Calculated properties

When an O atom (bonded to 2 Ga and 1 Zn at 1.84 to 2.04 Å) in amorphous indium gallium zinc oxide with an atomic ratio of In:Ga:Zn = 1:4:1 (melt-quench model no. 6, without defects) is calculated with HSE06 on r²SCAN geometries (remark: such values missed their lab check; a learned potential made the glass), the oxygen-17 quadrupolar coupling C_Q is 4.25 MHz.
We ran DFT-r2SCAN on Au$_{i}$ in 4H-SiC (P6$_{3}$mc, hexagonal) (4H polytype, charge -1, on the Si site with 4 C at 1.88 to 1.89 Å, atom: Au with 4 C at 2.05 to 2.49 Å and 1 Si at 2.27 Å, part of the defect) and found that its ground-state partial charge on gold from Bader analysis is -0.24 e.
When TaAl$_{3}$ (I4/mmm, tetragonal) (D0₂₂ lattice compressed along [110] under uniaxial stress, transverse and shear stresses relaxed) is calculated with RPBE, the compressive load per unit instantaneous area at 0.8% axial shortening is 2.32 GPa, the compressive load per unit instantaneous area at 2% axial shortening is 6.15 GPa, the compressive load per unit instantaneous area at 4% axial shortening is 13.5 GPa, the compressive load per unit instantaneous area at 6% axial shortening is 22.2 GPa, the compressive load per unit instantaneous area at 8% axial shortening is 32.5 GPa and the compressive load per unit instantaneous area at 10% axial shortening is 44.6 GPa.
When a free-standing 0.48 nm diameter [110] nanowire of OsSi (Pm$\bar{3}$m, cubic) (periodic Os$_{3}$Si$_{3}$ cell of 6 atoms, current parallel to the wire, at 300 K) is calculated with DFT-r2SCAN (remark: not checked against measurements; partly reconstructed from the ideal cut; gapped, so only thermal carriers conduct and the value is very unsure; another spin state competes), the ballistic conductance G$_{b}$ is 0.216 G₀, the ballistic conductance per unit cross-sectional area is 0.0914 ×10¹⁵ S/m², the ballistic conductance per unit area relative to bulk is 0.200 and the electrical conductivity normalized to the bulk value for the same constant relaxation time is 0.0296.
When the etch step *AlF2 + *O + HF(g) + H2O(g) → *AlF2-F + *O-H + H2O(g) (HF splitting its H-F bond over AlF2 and O, with H2O as the proton's relay) on fluorinated α-Al$_{2}$O$_{3}$(0001) with 5.1 terminal F and 5.1 μ-F per nm² (1.37 nm² slab model) is calculated with r²SCAN+rVV10, the calculated E$_{gap}$ (thin slab, incl. surface states, before reaction) is 6.53 eV.
We ran DFT-r2SCAN on a Si dangling bond (backed by one Ge, one O and one Si) with added H near the interface of SiO2 on Si0.5Ge0.5(001) strained to Si (Si$_{0.5}$Ge$_{0.5}$ side of interface 2, d = 0.7 Å) (remark: one site in one model; this method missed its lab check) and found that its relaxed Si-H bond length, charge 0 is 1.461 Å, its harmonic wavenumber of the Si-H stretching vibration for charge state 0 is 2368 1/cm, its anharmonic Si-H stretch LVM frequency, charge state 0 is 2313 1/cm, its harmonic Si-D stretching-mode wavenumber in the 0 charge state is 1704 1/cm and its anharmonically corrected Si-D stretch wavenumber for charge state 0 is 1675 1/cm.
We ran PBEsol on HSE06 geometries on In on Hf's site next to Zr on Hf's site in monoclinic HfO2 (P21/c) (charge 0, spin 1/2, about C1 symmetry, nucleus: Hf with 7 O at 2.05 to 2.24 Å, 2.11 Å from the atom with the most spin) and found that its atomic spin population (Voronoi partitioning) is -0.006 electrons.
We ran DFT-r2SCAN on Ta$_{i}$ in zircon-type HfSiO$_{4}$ (remark: the spin is unsure; a lower state may be missing) and found that its unpaired electron count at charge -3 is 0.0, its unpaired electron count at charge -4 is 1 and its unpaired electron count at charge -5 is 0.0.
When N$_{i}$-C$_{Si}$ in diamond cubic Si (total magnetic moment 1 μB for q = 0 and 0 μB for q = -1) is calculated with HISS (remark: such values missed their lab check), the reorganisation energy λ for q = 0, starting at the q = -1 equilibrium geometry is 0.20 eV, the electron–phonon coupling strength (Huang–Rhys factor) in charge state 0, from the geometry of charge state -1 is 6.5, the effective vibrational energy ħΩ of the charge 0 state along the 0/-1 configuration coordinate is 31 meV, the reorganisation energy λ for q = -1, starting at the q = 0 equilibrium geometry is 0.18 eV, the electron–phonon coupling strength (Huang–Rhys factor) in charge state -1, from the geometry of charge state 0 is 5.3 and the effective vibrational energy ħΩ of the charge -1 state along the 0/-1 configuration coordinate is 34 meV.
We ran r²SCAN+rVV10 on rescaled r²SCAN geometries on nitrogen interstitial migration in HfB$_{2}$ (P6/mmm, hexagonal) (remark: not checked against measurements; a lower path may have been missed) and found that its energy barrier to diffusion parallel to the (001) plane uncorrected for zero-point vibrations is 1.22 eV and its migration energy E$_{m}$ within the (001) plane including r2SCAN ZPE is 1.20 eV.
When hydrolytic cleavage of the silicon–oxygen bond of the SiO$_{2}$ model compound SiF$_{3}$-OSi(OH)$_{3}$ by H2O in an aqueous medium (extra explicit H2O: 2, medium: pure water, mechanism: associative) is calculated with LC-ωPBE-D3(BJ)/SMD//B3LYP-D4 (remark: this method missed its lab check), the relative Gibbs energy of the pre-reactive complex (25 °C, separated reactants as zero) is 14.3 kJ/mol, the Gibbs energy of activation Δ‡G for TS1 measured from the isolated reactants (formation of the Si-O bond, 25 °C) is 24.2 kJ/mol, the ΔG for forming the first intermediate, an adduct, from the separate reactants at 25 °C is 4.3 kJ/mol, the Gibbs free energy of the second transition state (H transfer) relative to the separated reactants at 25 °C is 8.3 kJ/mol, the G(INT2, adduct) − G(separated reactants) at 25 °C is 7.9 kJ/mol and the free energy of the H-transfer transition state TS3 relative to the isolated reactants at 25 °C is 26.0 kJ/mol.
We ran DFT-r2SCAN on an O atom (bonded to 2 In and 1 Ga; 3.88 Å from the defect) at interstitial H (charge -1; as H on metal; nearest metals In at 1.8 Å, Ga at 1.9 Å, Ga at 2.6 Å, In at 2.7 Å and Ga at 3.2 Å) in a-InGaO (In:Ga = 1:2) (remark: not checked against measurements; a learned potential made the glass; usually not the lowest form at this charge; without the cell's charged background, about 0.2 eV higher per unit of positive charge; with the core hole its sign may differ) and found that its initial-state oxygen 1s core-electron binding energy minus its mean value in the film without defects is -0.52 eV and its initial-state O 1s core-level binding energy shift relative to the same atom in the defect-free structure is -0.10 eV.
We ran DFT-r2SCAN on cleavage through a sheet of Ir on Cu sites in the (100) plane of Cu (Fm$\bar{3}$m, cubic) (Γ_Ir = 3.92 nm⁻² (1 per 4 primitive 2D cells), cell charge q = 0, cleaved between atomic planes spaced by 1.79 Å) and found that its rigid-body separation energy E$_{sep}$ at a crack opening of 2.2 Å is 3.551 J m⁻² and its decohesion energy for complete rigid separation is 3.900 J m⁻².
We ran r²SCAN+rVV10 on rev-vdW-DF2 geometries on an ordered monolayer of the sulfonic acid C8H18O3S (R-SO3H → RSO3* + H*, R = octyl, H* on a surface anion) on bare monoclinic ZrO2(001) (3.73 molecules per nm², 1 per cell) (remark: this kind of calculation missed its lab check; such changes were mostly too negative; the surface may rebuild to a lower form) and found that its change in work function after coating, taken as the vacuum-level step with band bending neglected is -0.96 eV.
We ran DFT-r2SCAN on one impact of a neutral 50 eV Ar atom on α-cristobalite SiO$_{2}$ (101) with 4.9 Q3 silanols per nm² (incident along the normal, aimed at a point 0.1 Å from the highest Si atom, on a line that passes 0.87 Å from O at the top and 1.68 Å from H 0.1 Å above the top, slab at 0 K) (remark: not checked against measurements; a longer run might end differently; one trajectory, not a mean) and found that its post-impact energy of the relaxed slab and all species leaving it, kinetic energy excluded, with respect to the original slab and the isolated projectile is 6.98 eV.
We ran PBEsol ΔSCF on r²SCAN+rVV10 geometries on a C atom (bonded to 2 H, C and Si) of intact adsorbed (3-aminopropyl)triethoxysilane on Ru(0001), with a quarter layer of O in hcp hollows (2×2) (coverage 0.57 per nm²) (remark: not checked against measurements) and found that its core-level C 1s binding-energy shift (relative to C bonded to 2 H, C and Si in gaseous APTES, after adding the adsorbate-free surface's work function) is 0.55 eV.
We ran LAK on r²SCAN geometries on an In atom (bonded to 5 O; 3.96 Å from the defect) at interstitial H (charge -1; as H on metal; nearest metals In at 1.8 Å, In at 1.9 Å, Zn at 2.7 Å, Zn at 3.4 Å and In at 3.4 Å) in amorphous indium gallium zinc oxide with an atomic ratio of In:Ga:Zn = 5:1:3 (remark: such values missed their lab check, which had only other elements; a learned potential made the glass; usually not the lowest form at this charge; includes a lasting rearrangement of the glass) and found that its ¹¹⁵In NQCC (C_Q) is 287 MHz.
We ran PBEsol ΔSCF on r²SCAN geometries on an O atom (bonded to 3 Hf at 2.04 to 2.09 Å; 3.0 Å from the defect's centre; 4.4 Å into the monoclinic HfO2(010) from the electrode's outer plane) at Si on Hf's site (2.0 Å into the monoclinic HfO2(010) from the electrode's outer plane) in a stack of W(110)/m-HfO$_{2}$(010)/W(110) stack with 5.6 extra O atoms per nm² (remark: atoms' shifts narrowly missed their lab check; one small model of the interface; includes a wider rearrangement of the stack; the oxide's binding energies are probably too high) and found that its O 1s CEBE (zero at E$_{F}$, scale calibrated to one measured line) is 530.91 eV.
We ran B3LYP-D4/C-PCM on the third saddle point along the aqueous acidic hydrolysis path of the Si-O bond of SiF$_{3}$-OSiH$_{3}$ (cluster model for SiO$_{2}$) with H$_{3}$O⁺ (6 further explicit waters, etchant at 1 mol/L, associative path; at this point: H transfer) and found that its internuclear distance of the scissile Si–O bond to the leaving group is 1.848 Å and its imaginary frequency (absolute value) is 244 1/cm.
When a Zn atom (bonded to 5 O; 3.49 Å from the defect) at an O vacancy (charge +2; the missing O was bonded to 2 In and 2 Zn; nearest metals In at 2.2 Å, Zn at 2.2 Å, In at 2.4 Å, Zn at 2.5 Å and Zn at 3.2 Å) in a-InZnO (In:Zn = 1:5) is calculated with DFT-r2SCAN (remark: such values missed their lab check; a learned potential made the glass; the structure isn't a minimum in HSE06), the electric quadrupole interaction constant C_Q(⁶⁷Zn) is 29.9 MHz and the η$_{Q}$ is 0.79.
We ran rev-vdW-DF2 on the reaction SiI3* → SiI2* + I* on Si/Ti-terminated Ti5Si3(0001) (remark: not checked against measurements; the program warned about an electronic state) and found that its reaction energy with each species adsorbed separately is -1.45 eV.
We ran r²SCAN + T-matrix on interstitial As in wurtzite BeO (P63mc) (charge +3) (remark: not checked against measurements; the defect's scattering is probably a little low; a charged defect's resonance can depend on the cell's size) and found that its lowest resonant phonon-scattering frequency, sharp or broad, from the scattering phase shifts is 4.4 THz.
When the reaction SiH(CH3)3* → SiH(CH3)2* + CH3* on Ir(111) precovered with 1.9 hfac per nm² (1.61 nm² cell, hfac: hexafluoroacetylacetonate) is calculated with r²SCAN+rVV10//rev-vdW-DF2 (remark: the same calculation in rev-vdW-DF2 missed its lab check on clean surfaces' barriers; the barrier may be too high, as the path starts above the reactants' lowest state; the clean surface's value is doubtful; the clean surface's cell may differ in width; further bonds break past the saddle), the change in transition-state energy from the clean surface, with both energies relative to the gas is 0.68 eV.
We ran DFT-r2SCAN on an O atom (neighbours Ga at 1.89 Å (which has 3 O), In at 2.14 Å (5 O), In at 2.29 Å (5 O), In at 2.29 Å (6 O); 2.27 Å from the defect) at an O vacancy (charge 0; the missing O was bonded to 2 In and 1 Ga; nearest metals Ga at 1.5 Å, In at 1.6 Å, In at 2.3 Å, In at 3.2 Å and In at 3.5 Å) in amorphous indium gallium zinc oxide with an atomic ratio of In:Ga:Zn = 10:1:1 (remark: such values missed their lab check; a learned potential made the glass) and found that its oxygen-17 quadrupolar coupling C_Q is 3.10 MHz and its η$_{Q}$ is 0.56.
We ran HSE06 on r²SCAN geometries on an Rh atom inserted into amorphous Ta$_{2}$O$_{5}$ (E$_{F}$ at midgap) (remark: not checked against measurements; a learned potential made the glass) and found that its charge state with the lowest formation energy is 3 e.
When Ta-doped rutile GeO$_{2}$ (P42/mnm) with 6.25% of the Ge sites substituted (2.2×10²¹ cm⁻³) (periodic charge-neutral doping, pristine r2SCAN lattice constants, SOC not included) is calculated with DFT-r2SCAN (remark: the same calculation in HSE06 missed its lab check; dopant states pin the Fermi level, so the carrier count is an estimate), the m*$_{opt}$ ∥ c (undoped host, rigid bands, same n) is 0.277 m₀ and the rigid-band optical mass m*$_{opt}$ perpendicular to c of the undoped crystal at matched electron density is 0.351 m₀.
When ZnSe (F-43m) with a substitutional phosphorus concentration of 1.4×10²¹ cm⁻³ (6.25% of the selenium sublattice) (periodic charge-neutral doping, pristine r2SCAN lattice constants, SOC not included) is calculated with DFT-r2SCAN (remark: the same calculation in HSE06 missed its lab check), the calculated doped-minus-undoped band gap difference using the host-like band edges is -0.041 eV.
We ran HSE06+rVV10 on r²SCAN+rVV10 geometries on single Re atom on unsupported 1H-phase WS$_{2}$ monolayer with one substitutional O at an upper-face S site (remark: the same calculation in r2SCAN+rVV10 missed its lab check) and found that its saddle-point energy for permeation relative to the free atom is 1.03 eV and its energy of the penetration transition state referenced to the adatom on the pristine sheet is 1.86 eV.
When V$_{O}$-Y$_{Zr}$ in ordered Hf$_{0.5}$Zr$_{0.5}$O$_{2}$ (Pc, monoclinic) (O site, 1 Hf + 2 Zr neighbours at a mean 2.11 Å, net moment 1 μB at charge -2 and 0 μB at charge -3) is calculated with DFT-r2SCAN (remark: one charge is never the lowest (negative U); the pair isn't bound at some charges), the configuration-coordinate difference ΔQ between the q = -2 and q = -3 equilibrium geometries is 3.92 amu^½ Å and the maximum displacement of any atom between the q = -2 and q = -3 geometries is 0.35 Å.
When NaCl (Fm-3m) (in tension along [110], other stresses relaxed) is calculated with DFT-r2SCAN, the transverse strain ε_[001] under an applied tensile strain of 1% is -0.1 %, the transverse strain ε_[001] under an applied tensile strain of 2.5% is -0.3 %, the transverse strain ε_[001] under an applied tensile strain of 5% is -0.6 %, the transverse strain ε_[001] under an applied tensile strain of 7.5% is -1.0 %, the transverse strain ε_[001] under an applied tensile strain of 10% is -1.5 % and the transverse strain ε_[001] under an applied tensile strain of 12.5% is -1.9 %.
We ran PBEsol on rescaled r²SCAN geometries on a free-standing 0.85 nm diameter [001] nanowire of Ta$_{2}$Si (I4/mcm, tetragonal) (periodic Ta$_{12}$Si$_{6}$ cell of 18 atoms, current parallel to the wire, at 300 K) (remark: not checked against measurements; functionals differ widely on its moments; very sensitive to the Fermi level) and found that its ballistic conductance G$_{b}$ is 2.05 G₀, its ballistic conductance per unit cross-sectional area is 0.281 ×10¹⁵ S/m², its ballistic conductance per unit area relative to bulk is 0.561 and its electrical conductivity normalized to the bulk value for the same constant relaxation time is 0.224.
We ran DFT-r2SCAN on Ca$_{La}$ in hexagonal La$_{2}$O$_{3}$ and found that its nearest-neighbour distance d$_{NN}$ of Ca (neighbour: O), charge +1 is 2.25 Å, its magnitude of the Ca displacement from its lattice site for defect charge +1 is 0.31 Å, its nearest-neighbour distance d$_{NN}$ of Ca (neighbour: O), charge -1 is 2.29 Å and its magnitude of the Ca displacement from its lattice site for defect charge -1 is 0.15 Å.